Crystal  Symmetry  System  Functional  Remark  Result
hexagonal Sc6RuTe2  P-62m  -  WC  doubtful: it includes the strain energy of another functional's geometry  E_form -0.77 eV atom⁻¹
trigonal MgCdCuZn3O6  P3  -  AM05  -  net magnetic moment μ 0.08 Bohr magnetons per atom
Ca2Ni4InSb3  P-4m2  neutral Ca vacancy, 30-atom cell, from the pure elements  DFT (LDA)  doubtful: it includes the strain energy of another functional's geometry  E_f 3.88 eV
cubic dititanium carbide  -  Ba_Ti defect, 12.5% Ba substitution  AM05  -  DOS within ~0.4 eV of EF 0.721 states/eV per atom
monoclinic MnAgIn2Se3S  Cm  -  MACE-MPA-0 (machine-learned potential)  -  bulk elastic modulus 38 GPa
tetragonal Fe13Ir3  P4/mmm  neutral Va_Ir defect (site 2 of 3), supercell size: 32 atoms, chemical potential limit: Ir-rich  PET-OMat-S (machine-learned potential)  -  E_f 2.29 eV
Ga8AsSb7  Amm2  neutral As-on-Sb antisite (site 3 of 4), 32-atom cell  DFT-r2SCAN  -  avg. 1NN radial relaxation around the defect (+ outward, − inward) -0.131 Å; max. displacement of host atoms 0.147 Å
orthorhombic Cd5Hg3Se2Te6  Pmm2  Br_Te defect (site 2 of 4), 1 of 12 replaced  r²SCAN+D4  doubtful: it includes the strain energy of another functional's geometry  substitutional energy -0.11 eV
monoclinic Y4SeS3Te2  C2  -  DFT-r2SCAN  -  average electron effective mass 0.42 m_0
orthorhombic Ti4CoRu5Ir2Al4  Imm2  dopant pair: middle  DFT-PBEsol  -  DOS within ~0.4 eV of EF 0.289 states/eV per atom; E_int of the pair (< 0 for attraction) 0.189 eV
fergusonite lutetium niobate  C2/c  Mn_Nb defect, 25% Mn substitution  r²SCAN+rVV10  -  cell spin magnetic moment 2 Bohr magnetons; highest spin moment of any atom 1.619 Bohr magnetons
rhombohedral MnBi2GeS6  R3  neutral Va_S defect (2-fold site), supercell of 30 atoms  r²SCAN+rVV10  not the ground state; doubtful: the cells may differ in a second way, such as a distortion that only some of them made, so their differences needn't come from the stated change  cell spin magnetic moment 13.01 Bohr magnetons; highest spin moment of any atom 4.287 Bohr magnetons